r2SCAN on HSE06 geometries run on low quartz (SiO2), arsenic-nitrogen pair (As_Si–N_O), charge +1, spin 1/2, about C1 symmetry, nucleus: O with 2 Si at 1.59 to 1.62 Å, 2.63 Å from the atom with the most spin finished: electric quadrupole interaction constant eQV_zz/h of O-17 = -5.05 MHz, spin-up minus spin-down electron count in the atom's Voronoi cell = 0.007 electrons
r2SCAN on HSE06 geometries run on baddeleyite-type HfO2, carbon-hydrogen pair (C_O–H_i), charge 0, spin 1/2, on the O site with 3 Hf at a mean 2.08 Å, about C1 symmetry, nucleus: O with 4 Hf at 2.15 to 2.26 Å, 2.86 Å from the atom with the most spin (remark: this charge is never the stable one) finished: electric quadrupole interaction constant eQV_zz/h of O-17 = -0.66 MHz, spin-up minus spin-down electron count in the atom's Voronoi cell = 0.034 electrons